Computed values

* hydroxylated α-quartz SiO2(0001) (9.7 geminal OH/nm²), C atom (in CF2; bonded to 2 F, and to O and Si of the surface) of reacted CF2 (turned into CHF2O (with OH from the slab, on Si)), coverage 0.70 per nm²: HSE06 ΔSCF on r2SCAN+rVV10 geometries (remark: its lab check passed, but had no case like this; other products may be lower) C 1s core-electron binding energy (CEBE) from the adsorbate-free substrate's vacuum level on a scale anchored to one measured line 296.21 eV